Computed values

formula & space group & system & functional & remark & result \\
\hline
hafnium dioxide(100) slab & No. 29 & polar orthorhombic structure, axes b < c < a, 15.7 Å slab, relaxed in the 1×1 cell, cut between atomic planes 0.17 Å apart, with O outermost on both sides & r²SCAN & may depend on the slab's thickness; not fully relaxed; may be a surface state & ionization energy from the highest occupied level 7.62 eV \\
zinc(II) sulfide(0001) slab & No. 186 & wurtzite structure, 18.8 Å slab, with a stepped cut in a cell of 7.62 × 7.62 Å at 60° & r²SCAN & may depend on the slab's thickness; may be a surface state & ionization potential, lower of its 2 distinct values 5.55 eV; ionization potential, higher of its 2 distinct values 5.59 eV \\